Computed values

## tetragonal YPt2Ge2 [P4/nmm]
DFT (PBEsol) results
density of states within about 0.2 eV of the Fermi energy: 0.550 states/eV per atom

## V2W [P63/mmc], (10-10) surface, 8.5 Å film
DFT-LDA results
density of states within about 0.2 eV of the Fermi energy: 1.000 states/eV per atom

## orthorhombic iridium diboride [Pmmn]
DFT-LDA results
density of states within about 0.2 eV of the Fermi energy: 0.271 states/eV per atom

## tetragonal BaAg2GaGe [P4/nmm], (100) slab, t_film = 4.5 Å
HSE06 hybrid DFT results
remark: doubtful
density of states within about 0.2 eV of the Fermi energy: 0.294 states/eV per atom